KBa$_{3}$Ir$_{2}$NbO$_{12}$ (R3m) / DFT-r2SCAN (remark: the magnetic order is undecided) / net moment: 0.00 μB per atom